DFT results

crystal & case & method & remark & out-of-plane IR intensity per cell [km/mol] \\
\hline
amorphous InGaZnO4 with 6.9 OH per nm² & band of the O-H stretch of OH bonded to Ga (one mode per cell) at the reacting site before the step O-SiH3* + H2O → O-SiH2(OH)* + H2 (earlier: SiH3(NiPr2) binds at O-H and loses NiPr2 as HNiPr2), 1.2 nm² cell & r2SCAN+rVV10 & not checked against measurements; one small patch, and a learned potential made the glass & 4.7 \\